| crystal | symmetry | case | functional | remark | result |
|---|---|---|---|---|---|
| InAs: the InAs(110) surface with 1 O and 2 S added, structure b8ff30 | - | - | Our DFT code (PBEsol) | - | ΔE vs. initial structure -2.10 eV |
| yttrium thorium hydride (YThH4) | P4/mmm, no. 123 | (100)-oriented surface | r2SCAN+rVV10 | - | work function Φ 2.64 eV |
| TmPtSn | P-62m | - | r2SCAN meta-GGA | - | crystal density 12.72 g/cm3; decomposition energy (negative if stable) -122 meV/atom; density of states at the Fermi energy 0.29 per eV per atom |
| palladium lead germanide (Pd2Pb2Ge) | Cm, no. 8 | - | r2SCAN meta-GGA | - | mean atomic volume 21.6 Å³/atom |
| Cd4GeSe6 | Cc, no. 9 | hydrogen in an interstitial position (H(i)) | a hydrogen-like model (on r2SCAN+rVV10's band mass) | a hydrogen-like estimate | donor depth below E_c 0.02 eV; ionisation energy of the defect's deepest level with respect to the closer band edge 0.02 eV |
| calcium actinium platinum germanide (CaAcPtGe) | Amm2, no. 38 | - | r2SCAN meta-GGA | - | mean atomic volume 26.9 Å³/atom |
| ordered CdBr1.5Cl0.5 | R-3m, no. 166 | - | r2SCAN+rVV10 | - | mean atomic volume 27.9 Å³/atom |
| Nb-doped (10^20.6 cm⁻³) WS2 alloyed with 20% MoS2 and grown at 1000 °C with an anion share of 0.75 | - | - | VASP (PBEsol with hybrid band edges) | - | log10 of the free hole concentration p in cm⁻³ 20.60; acceptor energy level 0.185 eV; supersaturation Δμ 0.146 eV |